Simulation summary

ωB97X-D3(BJ) run on TS of the addition reaction MoO2Cl2(g) + BH3(g) → MoH(O)(BH2O)Cl2(g), singlet channel, step 2 out of 2 finished: d(B–H) for the bond broken by the reaction = 2.22 Å, boron-hydrogen bond order from Mayer analysis for the bond that the reaction breaks = 0.06, molybdenum–hydrogen distance for the bond that the reaction forms = 1.69 Å, Mayer bond order of the new Mo–H bond made by the reaction = 0.88, boron–oxygen distance for the bond that the reaction forms = 1.38 Å, Mayer bond order of the new B–O bond made by the reaction = 1.06
ωB97X-D3(BJ) run on gaseous BHI⁺, singlet, cation of: hydridoiodoboron finished: B–H separation = 1.176 Å, B–I separation = 1.933 Å, H–B–I angle = 180 °
ωB97X-D3(BJ) run on gaseous BHF2, name: difluoroborane finished: B–H separation = 1.191 Å, B–F distance (center to ligand) = 1.321 Å, F-B-F bond angle = 118 °, F–B–H angle = 121 °
ωB97X-D3(BJ) run on gaseous BH(OtBu), name: (tert-butoxo)hydridoboron finished: B–H distance (center to ligand) = 1.206 Å, B–O separation = 1.326 Å, H–B–O angle = 121 °